* NbMoCN (space group P6̄m2): HSE06 (remark: doubtful: it includes the strain energy of another functional's geometry) E_f -0.41 eV per atom
* Ca₄PbO₅ (space group I4), constrained to the Sr₄PbO₅ lattice: PBEsol lowest optical phonon frequency at Γ (imaginary shown as negative) 34.23 cm-1
* SrYCuS₃ (space group Cmcm): PET-OMat-S (machine-learned potential) lowest optical phonon frequency at Γ (imaginary shown as negative) 62.48 cm-1
* Cs₃KH₄ (space group Pm3̄m): r2SCAN theoretical density 2.999 g/cm³, avg. NN distance rNN 3.127 Å, unit-cell parameter a 6.254 Å, average nearest-neighbor distance around Cs (CN = 6) 3.127 Å
* SrBeSi2As4 (space group I-4): r2SCAN theoretical density 4.113 g/cm³, avg. NN distance rNN 2.426 Å, unit-cell parameter a 6.302 Å, length of lattice vector c 9.199 Å, mean Sr-site bond distance (CN = 4) 2.956 Å
* Cd4SSe2Te (space group R3m): Stillinger-Weber (force field) (remark: without LO-TO splitting) highest-frequency Γ mode without LO–TO splitting 351 cm-1
* W₃Al₄ (space group I4/mmm): SevenNet-0 (machine-learned potential) E_f -0.16 eV per atom
* GeSiO₄ (space group Cmmm), +1.5% shear deformation between [001] and [100]: r2SCAN strain energy 1.406 meV per atom, τ_shear 3.480 GPa
* BaPbF₆ (space group R3̄): HSE12s calculated bandgap 5.77 eV
* Hf₂PtAl₃ (space group Cmmm), constrained to the Ti₂PtAl₃ lattice: TM DOS near EF (about ±0.2 eV) 0.500 states/eV per atom
* CdInAlSe₃Te (space group P1), +1.2% uniaxial strain parallel to [100]: PBEsol (remark: doubtful) relative permittivity εr (electronic contribution, averaged over directions) 7.912, directionally averaged long-wavelength refractive index 2.813
* ZnV₂Te₄ (space group C2/m): PBEsol atomic volume 23.4 Å^3/atom
* In₂Al₃P₄Sb (space group R3m): HSE06 unit-cell parameter a 4.085 Å, length of lattice vector c 50.21 Å, theoretical density 3.818 g/cm³, avg. NN distance rNN 2.454 Å, shortest bond length from Al to its first coordination sphere 2.360 Å, distance from Al to its farthest first-shell neighbor 2.654 Å
* MgZnO₂ (space group C222): HISS calculated bandgap 4.68 eV; vs lab value: Mg0.5Zn0.5O (alloy): band gap = 4.5 eV (film)
* InBAl₃N₅ (space group R3m): LDA (remark: doubtful: it includes the strain energy of another functional's geometry) E_f -1.07 eV per atom
* Zn₄S₃Te (space group R3m): HSE06 unit-cell parameter a 3.965 Å, length of lattice vector c 38.92 Å, theoretical density 4.563 g/cm³, avg. NN distance rNN 2.378 Å, shortest bond length from S to its first coordination sphere 2.328 Å, distance from S to its farthest first-shell neighbor 2.399 Å